Computed values

## Ni2ZrTiO6 (space group R3)
optB88-vdW results
remark: doubtful: it includes the strain energy of another functional's geometry
ΔH_mix relative to NiTiO₃ (R3̄) and NiZrO₃ (R3̄): -1.214 meV per atom